* reaction Mo(PhEt)2* → Mo(cyclo[C(CHCH3)CHCHCHCHCH])(PhEt)* + H* on Mo(110) precovered with 0.6 PhEt per nm², 1.75 nm² cell, PhEt: ethylbenzene: harmonic transition-state theory on optB88-vdW//rev-vdW-DF2 (remark: the same calculation in rev-vdW-DF2 missed its lab check on clean surfaces' barriers; any barrier to entering the layer is left out; may be too fast, as any rise to the separated fragments isn't counted) log10 γ (reaction probability per gas-phase collision with the surface, no blocking by the layer, 300 °C) 0.0
* reaction Ru(cymene)(tmm)* → Ru(CH2C(CH)CH2)(cymene)* + H* on Ru(0001) precovered with 5.0 H per nm², 1.59 nm² cell, cymene: p-cymene, tmm: trimethylenemethane: harmonic transition-state theory on optB88-vdW//rev-vdW-DF2 (remark: the same calculation in rev-vdW-DF2 missed its lab check on clean surfaces' barriers; the search may have missed a lower arrangement of the layer; any barrier to entering the layer is left out; may be too fast, as any rise to the separated fragments isn't counted) log10 γ (reaction probability per gas-phase collision with the surface, no blocking by the layer, 300 °C) 0.0